the aqueous cleavage of the Al-Sb bond of Al(OH)2(H2O)-SbH2 (a cluster model of AlSb) by H3PO4, 3 further explicit waters, etchant at 1 mol/L, a path on which the metal first binds the new group by PBE0-D3(BJ)/SMD//B3LYP-D4 (remark: this method missed its lab check; includes the metal's uptake of water; the metal may hold too few waters) -> ΔG of the product complex vs. separated reactants (25 °C) -104.2 kJ mol⁻¹
gaseous Cu(hfac)(vtms)⁻, doublet, anion of: (hexafluoroacetylacetonato)(vinyltrimethylsilane)copper by ωB97X-D3(BJ) -> q_Hirshfeld(Cu) 0.51 e, Hirshfeld charge on the hexafluoroacetylacetonato ligand -1.27 e, Hirshfeld charge on the vinyltrimethylsilane ligand -0.24 e, net Hirshfeld spin population at the Cu site 0.02, Hirshfeld spin population on the hexafluoroacetylacetonato ligand 0.98, Hirshfeld spin population on the vinyltrimethylsilane ligand 0.00